α-cristobalite SiO2(101) with 4.9 single silanols per nm², etch step (*CH2)2(*O)SiF + HF(g) + NH3(g) → (*CH2)2SiF2 + *OH + NH3(g) (HF breaking the Si-O back bond, with NH3 as the proton's relay; CH2 in place of two of the site's O neighbours), 1.63 nm² cell | transition-state theory on RPBE//r²SCAN+rVV10 (remark: r2SCAN+rVV10 missed its lab check on barriers) | log10 of the forward rate constant (s⁻¹) at 25 °C, starting from the adsorbed reactant: -25.9 | log10 of the forward rate constant (s⁻¹) at 250 °C, starting from the adsorbed reactant: -10.3 | log10 of the forward rate constant (s⁻¹) at 600 °C, starting from the adsorbed reactant: -2.1
2×1-reconstructed silicon (100) surface with each dimer capped by one OH and one H, every OH at the same end along the row, reaction O-H* + ZrCp(NMe2)3 → O-Zr(C5H5)(NMe2)2* + HNMe2 (first ligand exchange), in-plane supercell area of 1.18 nm² | transition-state theory on HSE06-D3(BJ)//r²SCAN+rVV10 (remark: r2SCAN+rVV10 missed its lab check on barriers; a barrierless path may exist; the saddle may be that of another motion) | log10 of the rate constant of crossing the barrier from an intermediate in s⁻¹, 100 °C: 11.8 | log10 of the rate constant of crossing the barrier from an intermediate in s⁻¹, 200 °C: 12.0 | log10 of the rate constant of crossing the barrier from an intermediate in s⁻¹, 300 °C: 12.1 | log10 of the rate constant of crossing the barrier from an intermediate in s⁻¹, 400 °C: 12.2
OH/NH-terminated β-Si3N4(0001) (6.0 OH/nm², 6.0 NH/nm²), etch step (*N)2(*NH)Si(OH) + HF(g) + NH3(g) → (*N)(*NH)SiF(OH) + *NH + NH3(g) (HF breaking the Si-N back bond (to *N), with NH3 as the proton's relay), simulation cell of 1.50 nm² | transition-state theory on HSE06-D3(BJ)//r²SCAN+rVV10 with a CCSD(T) cluster correction (remark: r2SCAN+rVV10 missed its lab check on barriers; a higher saddle may lie on the way; a proton is already shared or passed in the adsorbed state; the saddle covers only a later part of the step; the surface is metastable, as it has a lower form) | log10 of the forward rate constant (s⁻¹) at 25 °C, starting from the adsorbed reactant: -12.4 | log10 of the forward rate constant (s⁻¹) at 250 °C, starting from the adsorbed reactant: -1.1 | log10 of the forward rate constant (s⁻¹) at 600 °C, starting from the adsorbed reactant: 4.9
Ge(100)-(2×1), with one H on each dimer atom, reaction Ge-H* + AlMe2(OiPr) → Ge-Me* + AlHMe(OiPr) (ligand's swap with surface hydrogen), 1.28 nm² cell | transition-state theory on rev-vdW-DF2//r²SCAN+rVV10 (remark: not checked against measurements) | base-10 logarithm of the rate constant (s⁻¹) at 100 °C, with the adsorbed state as the initial state: -2.5 | base-10 logarithm of the rate constant (s⁻¹) at 200 °C, with the adsorbed state as the initial state: 0.5 | base-10 logarithm of the rate constant (s⁻¹) at 300 °C, with the adsorbed state as the initial state: 2.5 | base-10 logarithm of the rate constant (s⁻¹) at 400 °C, with the adsorbed state as the initial state: 3.9
H-covered Si(110), reaction H* + H* → H2(g) (recombinative desorption) at two top atoms that face each other across a trough (Si-H and Ge-H), A = 1.25 nm² per surface cell | transition-state theory on r²SCAN+rVV10 (remark: this method missed its lab check on barriers) | log10 of the rate constant in s⁻¹ at 400 °C: -1.1 | log10 of the rate constant in s⁻¹ at 600 °C: 2.6 | log10 of the rate constant in s⁻¹ at 800 °C: 4.9 | log10 of the rate constant in s⁻¹ at 1000 °C: 6.4